HSE gives MgLaAg2 [P63/mmc] a density of states within about 0.4 eV of the Fermi energy of 0.609 states/eV per atom.

r²SCAN gives Ni substituting for Au in L12 AuCu3 [Pm-3m] (1 in 8) a density of states within about 0.4 eV of the Fermi energy of 0.285 states/eV per atom.

MS0 predicts that Al3HfScZn [R3m, No. 160] has a density of states within about 0.4 eV of the Fermi energy of 0.586 states/eV per atom.

r²SCAN gives a neutral Sr-site vacancy (VSr) in O6Sr2TiZr [I4/m, No. 87] (30-atom simulation cell) an average outward displacement of the defect's nearest neighbors of 0.069 Å and a largest displacement of a host atom of 0.290 Å.

HISS+SOC predicts that O6TiZr2 [P42/mnm, No. 136] has a computed E_g of 5.02 eV.

N12 gives the (110) surface of RuIr4Co3 [P4/mmm] (5.6 Å film) a magnetic moment per atom of 0.60 μB/atom.

PBEsol+DMFT gives a neutral K interstitial in KAgRuF6 [P312] (27-atom cell) (remark: doubtful: the cells may be in different spin or electronic states, so their differences needn't come from the stated change) a largest persistent d-electron local moment in the paramagnet of 0.952 μB and a highest instantaneous on-site magnetic moment of the d electrons of 1.286 μB.

r²SCAN predicts that the (010) surface of MoNiP [Pnma] (10.9 Å film) has a density of states within about 0.2 eV of the Fermi energy of 0.558 states/eV per atom.

HSE gives a neutral Ar interstitial in CaMnGe2O7 [C2] (33-atom cell) (remark: doubtful: the cell, or its vacuum, may be too small for this result) a computed largest eigenvalue gap in the neighborhood of the Fermi level of 2.875 eV and a computed occupied-unoccupied gap of 2.875 eV.

GGA-PBEsol predicts that Ba substituting for La in La3Pd4 [R-3] (1 in 12) has a ΔE_sub of 0.87 eV.

N12 predicts that the (110) face of Ga2MnO4 [C2/m, No. 12] (11.5 Å thin film) (remark: not the ground state) has a largest local magnetic moment (spin contribution) of 4.412 μB.

SCAN+rVV10 predicts that a two-dimensional crystal of CaPS3 [R-3, No. 148] (1-layer-thick film) has an E_vac − E_VBM of 7.15 eV.

BEEF-vdW predicts that InNi2U2 [P4/mbm, No. 127] has a density of states within about 0.4 eV of the Fermi energy of 2.212 states/eV per atom and a largest local magnetic moment (spin contribution) of 1.696 μB.

r²SCAN predicts that CuIn4Pt2 [R-3m, No. 166] has a length of lattice vector a of 4.315 Å, a c-axis length of 27.09 Å, a crystal density of 10.41 g/cm^3, an average nearest-neighbor distance ⟨d_NN⟩ of 2.671 Å and a shortest nearest-neighbor distance of 2.559 Å.

HSE predicts that Ca3SrZn8 [Cm, No. 8] has a density of states within about 0.4 eV of the Fermi energy of 0.445 states/eV per atom.

GGA-PBEsol gives As substituting for Mo in scheelite-type SrMoO4 [I41/a] (1 in 4) a total magnetization of the cell of 1 μB and a largest local magnetic moment (spin contribution) of 0.155 μB.

r²SCAN predicts that a thin film exposing the (10-10) face of As2Li3Y (~11 Å thick, indexed on the ordered crystal's axes) has an E_vac − E_VBM of 3.95 eV.

GGA-PBEsol predicts that the (11-20) surface of Sc4Pt2CuZn [R-3m] (4.6 Å film) has a density of states within about 0.2 eV of the Fermi energy of 0.914 states/eV per atom.

r²SCAN gives Ge2I8K3Rb [Amm2, No. 38] an average volume per atom of 44.0 Å³ per atom.

r2SCAN+D3(BJ)-ATM predicts that the (010) face of BeS3Zn2 [Imm2, No. 44] (11.0 Å thin film) has a computed E_g of 3.44 eV.

GGA-PBEsol gives a neutral F-site vacancy (VF) (site 1 of 2) in AgF6PdRb2 [I4/mmm, No. 139] (30-atom simulation cell) a density of states within about 0.4 eV of the Fermi energy of 0.226 states/eV per atom.

r²SCAN predicts that a thin film exposing the (110) face of Fe2Ge (thickness: approx. 11 Å) has a density of states within about 0.2 eV of the Fermi energy of 0.483 states/eV per atom, a spin polarisation in the vicinity of the Fermi level of -34.09 % and a largest local magnetic moment (spin contribution) of 2.792 μB.

GGA-PBEsol predicts that a substitutional Sc impurity at the Hf site (ScHf) in GaHfPt [P-62c, No. 190] (1 of 12 replaced) has a density of states within about 0.4 eV of the Fermi energy of 0.368 states/eV per atom.

r²SCAN predicts that CrMo5N8W2 [P3m1, No. 156] has a formation energy of -0.43 eV/atom.